| Crystal | Symmetry | System | Functional | Remark | Result |
|---|---|---|---|---|---|
| fluorinated monoclinic HfO2(-111) with a surface F density of 18.3 × 10¹⁴ cm⁻² | - | N atom (bonded to 2 C and Zr, and to Hf of the surface; one of 2 alike) of intact adsorbed Zr(NMe2)4, coverage 0.76 per nm² | r²SCAN ΔSCF on r²SCAN+rVV10 geometries | not checked against measurements; the surface is metastable, as it has a lower form; a bond of the surface opens | binding-energy shift of the N 1s photoelectron peak relative to the N site bonded to 2 C and Zr in the gas-phase TDMAZ precursor 2.02 eV; ΔE_initial(N 1s) relative to N bonded to 2 C and Zr in Zr(NMe₂)₄(g) 3.11 eV; final-state effect in the N 1s core-level binding energy shift with respect to N coordinated to 2 C and Zr in gas-phase TDMAZ -1.09 eV |
| h-boron nitride | P63/mmc | Mg_B-Va_B pair, at the measured lattice, charge -2, atom: N with 1 B at 1.46 Å, 1 N at 1.52 Å and 1 Mg at 1.95 Å, 1.0 Å from the defect | r²SCAN ΔSCF | such values missed their lab check | N 1s BE shift vs. pristine crystal -2.04 eV; initial-state contribution to the N 1s core-level shift relative to the perfect crystal -1.53 eV; screening contribution to the N 1s binding-energy shift with respect to the pristine crystal -0.51 eV |
| α-cristobalite SiO2(101) surface with 4.9 single silanol groups per nm² | - | N atom (in a molecule with no bond to the surface; bonded to 2 C and Zr; one of 4 alike) of intact adsorbed Zr(NMe2)4, coverage 0.61 per nm² | PBEsol ΔSCF on r²SCAN+rVV10 geometries | not checked against measurements; at best metastable, as a reacted form is lower | binding-energy shift of the N 1s photoelectron peak relative to the N site bonded to 2 C and Zr in the gas-phase TDMAZ precursor 0.66 eV |
| Ru(0001), with a quarter layer of O in hcp hollows (2×2) | - | N atom (bonded to 2 H and C, and to Ru of the surface) of intact adsorbed MeNH2, coverage 0.99 per nm² | r²SCAN ΔSCF on r²SCAN+rVV10 geometries | not checked against measurements | core-level N 1s binding-energy shift (relative to N bonded to 2 H and C in gaseous MeNH2, after adding the adsorbate-free surface's work function) -0.12 eV; initial-state part of the N 1s shift (relative to N bonded to 2 H and C in gaseous MeNH2, after adding the adsorbate-free surface's work function) 3.01 eV; final-state (screening) part of the N 1s shift (relative to N bonded to 2 H and C in gaseous MeNH2, after adding the adsorbate-free surface's work function) -3.13 eV |
| wurtzite aluminum nitride | - | Be_Al-Va_N pair, charge +2, atom: N with 1 Be at 1.70 Å and 3 Al at 1.87 to 1.90 Å, 1.7 Å from the defect | r²SCAN ΔSCF | such values missed their lab check | N 1s BE shift vs. pristine crystal 0.63 eV; initial-state contribution to the N 1s core-level shift relative to the perfect crystal 0.69 eV; screening contribution to the N 1s binding-energy shift with respect to the pristine crystal -0.06 eV |
| Ir(111)-(2×2)-O (θ = 1/4, fcc sites) | - | N atom (bonded to H and 2 C, and to Ir of the surface; donating an H bond to O) of intact adsorbed HNEt2, coverage 0.98 per nm² | RPBE ΔSCF on r²SCAN+rVV10 geometries | not checked against measurements | core-level N 1s binding-energy shift (relative to N bonded to H and 2 C in gaseous HNEt2, after adding the adsorbate-free surface's work function) 0.46 eV |
| a-InGaZnO4 with OH coverage of 6.9 nm⁻² | - | N atom (in C12H33HfN4; bonded to 2 C and Hf; one of 2 alike) of reacted Hf(NEtMe)4 (turned into C12H33HfN4 (with H from the slab, on Ga and O)), coverage 0.43 per nm² | PBEsol ΔSCF on r²SCAN+rVV10 geometries | not checked against measurements; one small patch, and a learned potential made the glass; the surface is metastable, as it has a lower form; other products may be lower | N 1s BE shift with respect to N attached to 2 C and one Hf in gas-phase tetrakis(ethylmethylamino)hafnium -0.72 eV |
| bare (100)-oriented germanium surface with asymmetric dimers in a primitive (2×2) pattern | - | N atom (in C2H6N; bonded to 2 C, and to Ge of the surface) of the adsorbed product of the step Ta(NMe2)5 → Ta(NMe2)4* + NMe2*, coverage 0.78 per nm² | HSE06 ΔSCF on r²SCAN+rVV10 geometries | not checked against measurements; the product may have lower forms | shift of the N 1s binding energy relative to N bonded to 2 C and Ta in gaseous Ta(NMe2)5, mean over 5 alike atoms -0.13 eV |
| slab of GaN with Si3N4-covered polar faces | - | N atom (bonded to 2 Si at 1.67 to 1.74 Å and 1 Ga at 1.97 Å; 2.7 Å from the defect's centre; 1.2 Å into the amorphous Si3N4 from the interface at the Ga face (0001) of GaN) at an N vacancy (charge +1; 3.4 Å into the amorphous Si3N4 from the interface at the Ga face (0001) of GaN) in a stack | HSE06 ΔSCF | atoms' shifts narrowly missed their lab check; one small model of the interface; includes this model's interface dipole | N 1s core-level shift relative to the mean binding energy inside defect-free GaN 0.44 eV |
| ZrO2(-111) (monoclinic, hydroxylated, bridging OH at 4.5 nm⁻²) | - | N atom (bonded to H and 2 C; donating an H bond to O) of intact adsorbed pyrrole, coverage 0.75 per nm² | PBEsol ΔSCF on r²SCAN+rVV10 geometries | not checked against measurements | core-level N 1s binding-energy shift (relative to N bonded to H and 2 C in gaseous pyrrole) -1.44 eV |
| Si3N4 on Si(111) | - | N atom (bonded to 3 Si at 1.76 to 1.77 Å; 3.4 Å from the defect's centre; 0.7 Å into the amorphous Si3N4 from the interface) at an N vacancy (charge 0; spin moment 1 μB; 1.2 Å into the amorphous Si3N4 from the interface) in a stack | PBEsol ΔSCF on HSE06 geometries | atoms' shifts narrowly missed their lab check; one small model of the interface; the mean of any spin-split line | N 1s XPS peak shift toward higher binding energy from the average position inside the amorphous Si3N4 before the defect is introduced -0.42 eV |
| bare (111)-oriented copper surface | - | N atom (bonded to 2 H and Si, and to Cu of the surface) of intact adsorbed SiMe3(NH2), coverage 1.14 per nm² | PBEsol ΔSCF on r²SCAN+rVV10 geometries | not checked against measurements | core-level N 1s binding-energy shift (relative to N bonded to 2 H and Si in gaseous SiMe3(NH2), after adding the adsorbate-free surface's work function) -0.31 eV |
| clean (001) face of TiSi2 in the C54 structure | - | N atom (bonded to 2 C and Ta, and to Ti of the surface; one of 2 alike) of intact adsorbed Ta(NtBu)(NEt2)3, coverage 0.64 per nm² | PBEsol ΔSCF on r²SCAN+rVV10 geometries | not checked against measurements; the thin slab distorts; the surface is metastable, as it has a lower form; partly dissociated, with a bond stretched by over 18%; at best metastable, as a reacted form is lower; a bond of the surface opens | core-level N 1s binding-energy shift (relative to N bonded to 2 C and Ta in gaseous Ta(NtBu)(NEt2)3, after adding the adsorbate-free surface's work function) -0.82 eV |
| zinc-blende gallium(III) arsenide | F-43m | Be_Ga-N_As pair, charge -1, atom: N with 1 Be at 1.77 Å and 3 Ga at 2.06 to 2.07 Å, part of the defect | HSE06 ΔSCF on r²SCAN geometries | such values missed their lab check; one k-point can split like atoms by about 0.3 eV | N 1s XPS chemical shift vs. N on the As site (q = 0) -0.38 eV |
| a-Al2O3 with OH coverage of 7.2 nm⁻² | - | N atom (bonded to 2 C and W; accepting an H bond from O) of intact adsorbed W(NtBu)2(NMe2)2, coverage 0.45 per nm² | r²SCAN ΔSCF on r²SCAN+rVV10 geometries | not checked against measurements; one small patch, and a learned potential made the glass; the surface is metastable, as it has a lower form; at best metastable, as a reacted form is lower | N 1s core-electron binding-energy shift compared with N bonded to 2 C and W in isolated gas-phase W(NtBu)2(NMe2)2 -0.53 eV; initial-state part of the N 1s shift (relative to N bonded to 2 C and W in gaseous W(NtBu)2(NMe2)2) 0.11 eV; final-state (screening) part of the N 1s shift (relative to N bonded to 2 C and W in gaseous W(NtBu)2(NMe2)2) -0.64 eV |
| SiO2-on-Si3N4 structure | - | N atom (bonded to 1 N at 1.43 Å and 2 Si at 1.72 to 1.74 Å; 3.5 Å from the defect's centre; 3.0 Å into the amorphous Si3N4 from the interface) at interstitial O (charge 0; 0.5 Å into the amorphous Si3N4 from the interface) in a stack | HSE06 ΔSCF | atoms' shifts narrowly missed their lab check; one small model of the interface | ΔEB(N 1s) relative to the same atom in the defect-free system 1.13 eV |